Computed values

| Formula | Space group | Functional | Computed band gap Eg [eV] |
|---|---|---|---|
| AlB2As3 | I-4m2 | HSE06 | 1.3 |